DFT results

We ran MS0 on a Pt dopant on an Au site (Pt_Au) in Al1 Au1 Y1 (space group Pnma) (1/8 substitution) and found that its mean density of states in a window of roughly ±0.4 eV centred on EF is 0.510 states/eV per atom. We ran HISS on EuPt2Si2 (space group Fmmm) and found that its mean density of states in a window of roughly ±0.4 eV centred on EF is 0.357 states/eV per atom and its maximum atom-resolved spin moment is 6.928 μ_B. When neutral interstitial N (N_i) in C3 N4 Zr7 (space group C2/m) (simulation box of 42 atoms) is calculated with HISS, the mean density of states in a window of roughly ±0.4 eV centred on EF is 0.204 states/eV per atom. We ran HISS on an In dopant on a Ni site (In_Ni) in B2 NiAl (space group Pm-3m) (1/16 substitution) and found that its mean density of states in a window of roughly ±0.4 eV centred on EF is 0.252 states/eV per atom. When a N dopant on an O site (N_O) (site 2 of 5) in O7 W1 Y3 (space group C222_1) (1/28 substitution) is calculated with hybrid DFT (HSE06), the mean density of states in a window of roughly ±0.4 eV centred on EF is 0.164 states/eV per atom. When Zr2Co2Zn (space group C2/m) is calculated with WC, the mean density of states in a window of roughly ±0.4 eV centred on EF is 0.905 states/eV per atom. We ran DFT (PBEsol) on Al2 In6 N5 P3 (space group Cm) and found that its mean density of states in a window of roughly ±0.4 eV centred on EF is 0.039 states/eV per atom. When a W dopant on a Mo site (W_Mo) in Al5 Mo1 (space group R-3c) (1/8 substitution) is calculated with DFT (r2SCAN), the mean density of states in a window of roughly ±0.4 eV centred on EF is 0.243 states/eV per atom. When a neutral Fe-on-Co antisite in LaFeCoB2 (space group I-4m2) (25-atom cell) is calculated with mBEEF, the mean density of states in a window of roughly ±0.4 eV centred on EF is 0.622 states/eV per atom. We ran DFT (r2SCAN) on Co6 Nb5 Ta2 (space group R-3m) and found that its mean density of states in a window of roughly ±0.4 eV centred on EF is 1.012 states/eV per atom. When a neutral La-site vacancy (V_La) (next to 3 Bi and 3 Te) in Bi3 La8 Sn1 Te4 (space group R-3m) (simulation box of 32 atoms) is calculated with DFT (LDA), the mean density of states in a window of roughly ±0.4 eV centred on EF is 0.343 states/eV per atom. When an I dopant on a Te site (I_Te) (site 1 of 2) in Ge1 Se2 Te3 Y6 (space group C2/m) (1/9 substitution) is calculated with N12, the mean density of states in a window of roughly ±0.4 eV centred on EF is 0.423 states/eV per atom.